First-principles data

Compound & Symmetry & System & Method & Calculated VBM–CBM gap [eV] \\
\hline
InGaAsSb & Pm & +4.5% shear strain between [100] and [010] & revPBE+D3(BJ) & 0.0 \\